Computed values

a-InGaZnO4 (low density, 5.24 g/cc), O atom (bonded to 3 In; 3.56 Å from the defect) at an O vacancy (charge +2; the missing O was bonded to 1 In, 1 Ga and 2 Zn; nearest metals In at 2.3 Å, Zn at 2.4 Å, Zn at 2.5 Å, Ga at 2.8 Å and Zn at 3.4 Å) by r²SCAN (remark: such values missed their lab check; a learned potential made the glass) => ¹⁷O NMR quadrupolar coupling parameter C_Q 6.64 MHz, asymmetry parameter of the nuclear quadrupole interaction 0.14